{"compound": "subsurface interstitial N under the Ni/Si-terminated NiSi(010) surface", "system": "axes b < a < c, the most weakly bound atom of an adsorbed layer of 5.2 N atoms/nm² (3 per cell), with the others left on the surface, most stable site 2.15 to 4.3 Å deep", "method": "r²SCAN+rVV10 on rescaled rev-vdW-DF2 geometries", "remark": "the same calculation in rev-vdW-DF2 missed its lab check on pure metals", "ΔE vs. N(ads) [eV]": 2.77}